Simulation summary

In experiments on YFe2H4 (phase not stated), the saturation moment per atom is 0.523 μB (4.2 K, nominal hydrogen content). At the r2SCAN level, YFe2H4 (I41/a) shows a maximum local moment m_max of 2.53 μ_B, a μ0M of 1.02 T, a magnitude of the spin polarization at the Fermi level of 45 % and an energy of the lowest non-ferromagnetic order relative to the ferromagnetic state of 117 meV per magnetic atom. At the HSE06 level, Ba₂AgO₃ (Immm, orthorhombic) shows a maximum local moment m_max of 0.26 μ_B and a μ0M of 0.00 T. At the PBE level, Ag2MnTeO6 (R-3) shows a maximum local moment m_max of 2.59 μ_B, a μ0M of 0.30 T and an energy of the lowest non-ferromagnetic order relative to the ferromagnetic state of 6 meV per magnetic atom. At the r2SCAN+U+rVV10 level, Mn₃Si₂O₅(OH)₄ (P31m, trigonal) shows a maximum local moment m_max of 4.19 μ_B. At the r2SCAN level, ScTiCu₃Al (R3m, rhombohedral) shows a maximum local moment m_max of 1.20 μ_B, a μ0M of 0.00 T, a magnitude of the spin polarization at the Fermi level of 0.0 % and an energy of the lowest non-ferromagnetic order relative to the ferromagnetic state of -1 meV per magnetic atom. At the r2SCAN level, YZrGe (I4/mmm, tetragonal) shows a maximum local moment m_max of 0.19 μ_B, a μ0M of 0.12 T, a magnitude of the spin polarization at the Fermi level of 4 % and an energy of the lowest non-ferromagnetic order relative to the ferromagnetic state of 11.8 meV per magnetic atom. According to r2SCAN, Gd2ZnSb4 (P-4m2) has a maximum local moment m_max of 7.09 μ_B, a μ0M of 0.00 T, a magnitude of the spin polarization at the Fermi level of 0.0 % and an energy of the lowest non-ferromagnetic order relative to the ferromagnetic state of -6 meV per magnetic atom. At the r2SCAN level, Na₂Li₅Cu₂Cl₁₁ (P1̄, triclinic) (remark: the magnetic order is undecided) shows a maximum local moment m_max of 0.58 μ_B, a μ0M of 0.06 T and an energy of the lowest non-ferromagnetic order relative to the ferromagnetic state of 0.0 meV per magnetic atom. According to r2SCAN, URuB (Pnma) has a maximum local moment m_max of 0.90 μ_B, a μ0M of 0.00 T, a magnitude of the spin polarization at the Fermi level of 0.0 % and an energy of the lowest non-ferromagnetic order relative to the ferromagnetic state of -5 meV per magnetic atom. According to r2SCAN+U, pseudobrookite-type FeTi₂O₅ has a maximum local moment m_max of 3.40 μ_B, a μ0M of 0.00 T and an energy of the lowest non-ferromagnetic order relative to the ferromagnetic state of -13 meV per magnetic atom. Experimentally, Cr2WO6 (P42/mnm) has an ordered moment of 2.14 μB (for Cr, 4.2 K). At the PBE level, Cr₂WO₆ (P3̄1c, trigonal) shows a maximum local moment m_max of 2.31 μ_B, a μ0M of 0.00 T and an energy of the lowest non-ferromagnetic order relative to the ferromagnetic state of -12 meV per magnetic atom. As measured, MnAl (phase not stated) has a saturation magnetisation of 0.704 T. As measured, MnAl (τ, P4/mmm) has an ordered moment of 1.94 μB (for Mn). At the r2SCAN level, τ-MnAl (P4/mmm, tetragonal) shows a maximum local moment m_max of 3.17 μ_B, a μ0M of 0.00 T, a magnitude of the spin polarization at the Fermi level of 0.0 % and an energy of the lowest non-ferromagnetic order relative to the ferromagnetic state of -48 meV per magnetic atom. According to PBE, Li₂MnF₆ (P4₂/mnm, tetragonal) has a maximum local moment m_max of 2.39 μ_B, a μ0M of 0.36 T and an energy of the lowest non-ferromagnetic order relative to the ferromagnetic state of 0.0 meV per magnetic atom. According to r2SCAN+rVV10, KFeBr₄ (Pnma, orthorhombic) has a maximum local moment m_max of 3.77 μ_B, a μ0M of 0.00 T and an energy of the lowest non-ferromagnetic order relative to the ferromagnetic state of -8 meV per magnetic atom. At the r2SCAN+rVV10 level, RbRu₂O₅Cl (Cm, monoclinic) shows a maximum local moment m_max of 1.16 μ_B, a μ0M of 0.00 T and an energy of the lowest non-ferromagnetic order relative to the ferromagnetic state of -157 meV per magnetic atom. According to r2SCAN, RaOs₂O₆ (P4/m, tetragonal) (remark: the magnetic order is undecided) has a maximum local moment m_max of 0.45 μ_B, a μ0M of 0.00 T and a magnitude of the spin polarization at the Fermi level of 0.0 %. At the r2SCAN+rVV10 level, hexagonal FeSe (P6₃/mmc, hexagonal) shows a maximum local moment m_max of 3.27 μ_B, a μ0M of 0.00 T, a magnitude of the spin polarization at the Fermi level of 0.0 % and an energy of the lowest non-ferromagnetic order relative to the ferromagnetic state of -181.9 meV per magnetic atom. At the r2SCAN+U level, ilmenite-type ZnMnO₃ shows a maximum local moment m_max of 2.65 μ_B, a μ0M of 0.72 T and an energy of the lowest non-ferromagnetic order relative to the ferromagnetic state of 5 meV per magnetic atom. At the r2SCAN+U+rVV10 level, CoPtI₆ (C2, monoclinic) shows a maximum local moment m_max of 2.60 μ_B, a μ0M of 0.00 T and an energy of the lowest non-ferromagnetic order relative to the ferromagnetic state of -2 meV per magnetic atom. According to r2SCAN, CsCoFeO4 (P63) has a maximum local moment m_max of 3.23 μ_B, a μ0M of 0.00 T and an energy of the lowest non-ferromagnetic order relative to the ferromagnetic state of -689 meV per magnetic atom. According to r2SCAN+U, Fe₃SbAs₂O₁₂ (I4₁md, tetragonal) has a maximum local moment m_max of 3.99 μ_B, a μ0M of 0.00 T and an energy of the lowest non-ferromagnetic order relative to the ferromagnetic state of -98 meV per magnetic atom. At the r2SCAN level, Fe₅O₈ (P1̄, triclinic) shows a maximum local moment m_max of 3.67 μ_B, a μ0M of 0.36 T and an energy of the lowest non-ferromagnetic order relative to the ferromagnetic state of -294 meV per magnetic atom. At the r2SCAN+U level, LiMnF₄ (P4₂/mmc, tetragonal) (remark: the magnetic order is undecided) shows a maximum local moment m_max of 3.16 μ_B, a μ0M of 0.32 T and an energy of the lowest non-ferromagnetic order relative to the ferromagnetic state of 0.0 meV per magnetic atom. According to r2SCAN+U, Mn(AsF₆)₂ (I4̄2d, tetragonal) (remark: the magnetic order is undecided) has a maximum local moment m_max of 4.34 μ_B, a μ0M of 0.00 T and an energy of the lowest non-ferromagnetic order relative to the ferromagnetic state of 0.0 meV per magnetic atom. According to r2SCAN+rVV10, CsRhO₂ (C2/m, monoclinic) has a maximum local moment m_max of 0.48 μ_B and a magnitude of the spin polarization at the Fermi level of 100 %. According to PBE, Gd₂NiO₄ (I4/mmm, tetragonal) has a maximum local moment m_max of 6.78 μ_B, a μ0M of 0.00 T, a magnitude of the spin polarization at the Fermi level of 0.0 % and an energy of the lowest non-ferromagnetic order relative to the ferromagnetic state of -12 meV per magnetic atom. At the r2SCAN+U level, SrLaMn₂O₅ (P4/mmm, tetragonal) shows a maximum local moment m_max of 3.70 μ_B, a μ0M of 0.00 T, a magnitude of the spin polarization at the Fermi level of 0.0 % and an energy of the lowest non-ferromagnetic order relative to the ferromagnetic state of -100 meV per magnetic atom. According to r2SCAN+U, Fe₅V₃O₁₂ (P2₁, monoclinic) has a maximum local moment m_max of 3.88 μ_B, a μ0M of 0.16 T and an energy of the lowest non-ferromagnetic order relative to the ferromagnetic state of -173.2 meV per magnetic atom. At the r2SCAN+U level, BaCoWO₆ (P312, trigonal) shows a maximum local moment m_max of 1.00 μ_B, a μ0M of 0.00 T and an energy of the lowest non-ferromagnetic order relative to the ferromagnetic state of -1 meV per magnetic atom. According to r2SCAN, Mn₈Ir₉Ga₂ (P4mm, tetragonal) has a maximum local moment m_max of 3.80 μ_B, a μ0M of 0.00 T, a magnitude of the spin polarization at the Fermi level of 0.0 % and an energy of the lowest non-ferromagnetic order relative to the ferromagnetic state of -78.6 meV per magnetic atom. According to r2SCAN, U₄Os₇Be₆ (Im3̄m, cubic) has a maximum local moment m_max of 0.83 μ_B, a μ0M of 0.17 T, a magnitude of the spin polarization at the Fermi level of 42 % and an energy of the lowest non-ferromagnetic order relative to the ferromagnetic state of 13 meV per magnetic atom. According to r2SCAN, CeWFeB6 (Imm2) has a maximum local moment m_max of 1.69 μ_B, a μ0M of 0.00 T, a magnitude of the spin polarization at the Fermi level of 0.0 % and an energy of the lowest non-ferromagnetic order relative to the ferromagnetic state of -9 meV per magnetic atom.